First-principles data

1. Ru(CH3C(O)CHC(CH2)O)(acac) adsorbed on Ru(10-15), acac: acetylacetonate: rev-vdW-DF2 Bader net charge Q_ads -1.29 e, work function change upon adsorption at one adsorbate per 1.69 nm² -0.46 eV, wavenumber of the stiffest harmonic adsorbate mode 3070 cm^-1
2. Ta(OMe)5 adsorbed on hydroxylated α-Al2O3(0001), with 15.3 bridging OH per nm², coverage 0.73 per nm², intact: r2SCAN+rVV10 sum of the net atomic Bader charges over the adsorbate -0.05 e, change in vacuum level on adsorption -0.04 eV
3. imidazole adsorbed on amorphous SiO2 with 4.1 Si-CH3 per nm², molecularly adsorbed at 0.69 per nm²: r2SCAN+rVV10 (remark: one small patch, and a learned potential made the glass) sum of the net atomic Bader charges over the adsorbate 0.01 e, change in vacuum level on adsorption 0.28 eV
4. B-precovered Mo(110) (23.2 B per nm²) with adsorbed MoOF₄, lateral cell area: 1.12 nm²: rev-vdW-DF2 Bader net charge Q_ads -0.12 e, Δφ on adsorption 0.20 eV, wavenumber of the stiffest harmonic adsorbate mode 1033 cm^-1
5. CHCHCCCHC on Ir(211): rev-vdW-DF2 Bader net charge Q_ads -0.85 e, work function change upon adsorption at one adsorbate per 1.09 nm² -0.68 eV, wavenumber of the stiffest harmonic adsorbate mode 3025 cm^-1
6. Al(acac) adsorbed on Al-terminated θ-CuAl2(001) precovered with 10.9 O per nm², 1.46 nm² cell, acac: acetylacetonate: rev-vdW-DF2 (remark: the surface itself rearranges; the layer rearranges into a lower form than its reference; may include a further rebuilding of the surface) Bader net charge Q_ads 1.49 e, Δφ on adsorption -1.22 eV, wavenumber of the stiffest harmonic adsorbate mode 3119 cm^-1
7. HfCl₄ on (1×1)-H/Co(0001), H at fcc sites, molecularly adsorbed at 1.19 per nm²: r2SCAN+rVV10 sum of the net atomic Bader charges over the adsorbate -0.02 e, ΔΦ 0.01 eV, adsorbate spin magnetic moment from Hirshfeld partitioning (absolute value) 0.00 Bohr magnetons
8. Rh(PF3) adsorbed on Rh(211): rev-vdW-DF2 (remark: some starts fell apart, so it may be short-lived) Bader net charge Q_ads -0.07 e, work function change upon adsorption at one adsorbate per 1.07 nm² 0.28 eV, wavenumber of the stiffest harmonic adsorbate mode 817 cm^-1
9. HfCl₄ adsorption complex on OH-covered amorphous Ta₂O₅, with 4.7 OH groups/nm², molecularly adsorbed at 0.79 per nm²: r2SCAN+rVV10 (remark: distant slab atoms move, so it may depend on the cell's size; one small patch, and a learned potential made the glass; the surface is metastable, as it has a lower form) sum of the net atomic Bader charges over the adsorbate -0.06 e, change in vacuum level on adsorption 1.47 eV
10. MgCp2 adsorbed on Si(100)-(2×1), with one NH2 and one H on each dimer, and every NH2 on the same side of the row, molecularly adsorbed at 0.85 per nm²: r2SCAN+rVV10 (remark: partly dissociated, with a bond stretched by over 18%) sum of the net atomic Bader charges over the adsorbate 0.06 e, change in vacuum level on adsorption 1.00 eV
11. SiH adsorbed on Si-terminated t-WSi₂(112): rev-vdW-DF2 Bader net charge Q_ads 0.05 e, work function change upon adsorption at one adsorbate per 1.24 nm² -0.15 eV, wavenumber of the stiffest harmonic adsorbate mode 2113 cm^-1
12. CHCN on W(110): rev-vdW-DF2 Bader net charge Q_ads -1.91 e, work function change upon adsorption at one adsorbate per 1.14 nm² -0.17 eV, wavenumber of the stiffest harmonic adsorbate mode 2997 cm^-1
13. H₂S adsorbed at the a-Si₃N₄ surface with 4.3 nm⁻² NH₂ and 4.3 nm⁻² NH, molecularly adsorbed at 0.86 per nm²: r2SCAN+rVV10 (remark: one small patch, and a learned potential made the glass; the surface is metastable, as it has a lower form) sum of the net atomic Bader charges over the adsorbate -0.06 e, change in vacuum level on adsorption 0.46 eV
14. adsorbed CH₃N(CH₂)CHCHNCH₃ on Co/Si-terminated CoSi(100): rev-vdW-DF2 Bader net charge Q_ads -0.61 e, work function change upon adsorption at one adsorbate per 1.17 nm² -1.29 eV, wavenumber of the stiffest harmonic adsorbate mode 3084 cm^-1
15. Si₂Cl₆(ads) on clean Cu(111), molecularly adsorbed at 1.14 per nm²: r2SCAN+rVV10 (remark: at best metastable, as a reacted form is lower in r2SCAN+rVV10) sum of the net atomic Bader charges over the adsorbate -0.07 e, ΔΦ -0.59 eV
16. MeCHO adsorbed on bare β-Mo2N(001), molecularly adsorbed at 0.69 per nm²: r2SCAN+rVV10 (remark: the surface is metastable, as it has a lower form) sum of the net atomic Bader charges over the adsorbate -0.93 e, ΔΦ -0.22 eV
17. AlHMe2 adsorbed on bare TiN(100), molecularly adsorbed at 0.86 per nm²: r2SCAN+rVV10 sum of the net atomic Bader charges over the adsorbate 0.07 e, ΔΦ 0.22 eV
18. cyclo[CH(SiH)CHCHCHCH] on Ni-terminated δ-Ni₂Si(100) (axes b < a < c): rev-vdW-DF2 Bader net charge Q_ads -0.01 e, work function change upon adsorption at one adsorbate per 1.05 nm² -0.74 eV, wavenumber of the stiffest harmonic adsorbate mode 3099 cm^-1
19. CF₄ on clean Si₀.₅Ge₀.₅(100)-p(2×2) with buckled dimers, molecularly adsorbed at 0.82 per nm²: r2SCAN+rVV10 (remark: one random arrangement of the alloy) sum of the net atomic Bader charges over the adsorbate -0.04 e, change in vacuum level on adsorption -0.07 eV
20. cyclo[CH(SiCl)CHCHCHCH] adsorbed on Si-terminated C54-TiSi2(111): rev-vdW-DF2 (remark: some starts fell apart, so it may be short-lived) Bader net charge Q_ads -0.16 e, work function change upon adsorption at one adsorbate per 1.36 nm² -0.25 eV, wavenumber of the stiffest harmonic adsorbate mode 3137 cm^-1
21. CHF₃ on 4H-SiC(0001) terminated by one OH group per surface Si atom, molecularly adsorbed at 1.02 per nm²: r2SCAN+rVV10 (remark: an idealized termination) sum of the net atomic Bader charges over the adsorbate -0.01 e, change in vacuum level on adsorption 0.46 eV
22. CO adsorbed on amorphous HfO2 with 6.7 OH per nm², coverage 0.84 per nm², intact: r2SCAN+rVV10 (remark: one small patch, and a learned potential made the glass) sum of the net atomic Bader charges over the adsorbate -0.02 e, change in vacuum level on adsorption -0.08 eV
23. TaHCp2 adsorbed on Si-terminated TaSi2(10-12): rev-vdW-DF2 Bader net charge Q_ads 0.25 e, work function change upon adsorption at one adsorbate per 2.04 nm² -1.02 eV, wavenumber of the stiffest harmonic adsorbate mode 3163 cm^-1
24. NO* on hexagonal La₂O₃(0001) hydroxylated to 10.0 OH per nm², molecularly adsorbed at 0.83 per nm²: r2SCAN+rVV10 (remark: one of several forms of this termination; the surface is metastable, as it has a lower form) sum of the net atomic Bader charges over the adsorbate -0.11 e, change in vacuum level on adsorption 0.14 eV, adsorbate spin magnetic moment from Hirshfeld partitioning (absolute value) 0.95 Bohr magnetons
25. Sn(NMe2)4 adsorbed on bare RuAl(110), molecularly adsorbed at 1.00 per nm²: r2SCAN+rVV10 (remark: partly dissociated, with a bond stretched by over 18%; at best metastable, as a reacted form is lower in r2SCAN+rVV10) sum of the net atomic Bader charges over the adsorbate -0.63 e, ΔΦ -1.12 eV
26. HNMe2 adsorbed on a free monolayer of WS2, coverage 0.72 per nm², intact: r2SCAN+rVV10 sum of the net atomic Bader charges over the adsorbate 0.03 e, change in vacuum level on adsorption -0.37 eV
27. N adatom on clean In₀.₅Ga₀.₅As(110), areal density of adsorbates: 0.69 nm⁻²: r2SCAN+rVV10 (remark: the alloy is an ordered stand-in; a bond of the surface opens) sum of the net atomic Bader charges over the adsorbate -1.46 e, change in vacuum level on adsorption -0.03 eV, adsorbate spin magnetic moment from Hirshfeld partitioning (absolute value) 0.19 Bohr magnetons
28. AlMe2Cl adsorbed on GaN(0001), with OH on three in four of the top Ga atoms and H2O on the rest, molecularly adsorbed at 0.95 per nm²: r2SCAN+rVV10 (remark: the slab has an unscreened polarization field; the surface is metastable, as it has a lower form) sum of the net atomic Bader charges over the adsorbate 0.06 e, change in vacuum level on adsorption 0.82 eV
29. InMe3 adsorbed on fluorinated bixbyite Y2O3(111), with 3.1 bridging F per nm², molecularly adsorbed at 0.52 per nm²: r2SCAN+rVV10 sum of the net atomic Bader charges over the adsorbate -0.10 e, change in vacuum level on adsorption 0.13 eV
30. CH₂C surface species on a CoSi₂(111) slab with silicon termination: rev-vdW-DF2 Bader net charge Q_ads -0.89 e, work function change upon adsorption at one adsorbate per 1.12 nm² -0.22 eV, wavenumber of the stiffest harmonic adsorbate mode 3067 cm^-1
31. CH₃C(C)CH surface species on an Al₃Ti(110) slab with aluminum termination: rev-vdW-DF2 Bader net charge Q_ads -2.79 e, work function change upon adsorption at one adsorbate per 1.4 nm² -0.27 eV, wavenumber of the stiffest harmonic adsorbate mode 3029 cm^-1
32. Ta(CH₃C(CH₂)CH₃)Cl₄* on Al-terminated Al₃Ta(110): rev-vdW-DF2 (remark: some starts fell apart, so it may be short-lived) Bader net charge Q_ads -1.34 e, work function change upon adsorption at one adsorbate per 1.4 nm² 0.16 eV, wavenumber of the stiffest harmonic adsorbate mode 3046 cm^-1